Simulation summary

Zr2Co3 [Fdd2] | r2SCAN | DOS(E_F): 0.87 per eV per atom
BaLaMg4Pt2 [Amm2] | r2SCAN | DOS(E_F): 0.57 per eV per atom
Hf7B6C3 [Cmmm] | r2SCAN | DOS(E_F): 0.19 per eV per atom
LaAsSe [Pnma] | r2SCAN+rVV10 | DOS(E_F): 0.004 per eV per atom
Mg2ZrIr2 [Cmmm] | r2SCAN | DOS(E_F): 0.30 per eV per atom
TlPu3Br8 [R-3m] | r2SCAN+U | DOS(E_F): 0.59 per eV per atom
Tl3U3NpS8 [R-3m] | r2SCAN+rVV10 | DOS(E_F): 0.23 per eV per atom
ZrTiC2 [R-3m] | r2SCAN | DOS(E_F): 0.13 per eV per atom
LaRhAl [P-62m] | r2SCAN | DOS(E_F): 0.84 per eV per atom
Yb5Sn3 [I4/mcm] | r2SCAN | DOS(E_F): 1.71 per eV per atom
Nb2RhAu2 [Immm] | r2SCAN | DOS(E_F): 0.62 per eV per atom
CuPdRh2O6 [Cmmm] | r2SCAN+U | DOS(E_F): 0.26 per eV per atom